Calculated properties

With transition-state theory on rev-vdW-DF2//r2SCAN+rVV10, we obtain for WCl5 adsorbed on a full inhibitor layer of acetic acid (bound by AcOH + OH* → C2H3O2* + H2O; 5.4 per nm²), less one molecule per cell, on amorphous Al2O3 with 7.2 OH/nm² (1.11 nm² cell, gas at 10 Pa) (remark: not checked against measurements; one patch of a glass that a learned potential made; the reference layer relaxed to a lower form; the slab has a lower form; with estimated vibrations) a common logarithm of the fraction of sites occupied by the intact molecule at equilibrium at 400 °C, disregarding reactions of -4.8.

With transition-state theory on rev-vdW-DF2//r2SCAN+rVV10, we obtain for bis(cyclopentadienyl)ruthenium adsorbed on a full inhibitor layer of pyridine (bound by pyridine → pyridine*; 2.5 per nm²), less one molecule per cell, on bare Ru(0001) surface (1.57 nm² cell, gas at 10 Pa) (remark: not checked against measurements; with estimated vibrations) a common logarithm of the fraction of sites occupied by the intact molecule at equilibrium at 250 °C, disregarding reactions of -6.6.